First-principles data

Formula & Case & Theory & Remark & Formation energy referenced to gas-phase H2O, CH4 and H2 [eV] & Change in adsorbate binding energy from the clean surface (positive = weakened, negative = strengthened) [eV] \\
\hline
HCOO adsorbed on Ir(111) already carrying 3.9 CO adsorbates per square nanometre & 1.03 nm² cell & r2SCAN+rVV10//rev-vdW-DF2 & the same calculation in rev-vdW-DF2 missed its lab check on clean surfaces & 1.23 & 0.10 \\